Calculated properties

La2Pt2Mg (space group Immm) was studied in SevenNet-0 (machine-learned potential) (remark: doubtful: it relaxed to a cell whose proportions differ from the given one's by over 8%), where its volume equals 24.5 Å³/atom.
Na3SbS4 (space group I-43m) was studied in GGA-PBEsol, where its softest optical mode frequency at q = 0 (negative if unstable) equals 53.96 cm⁻¹.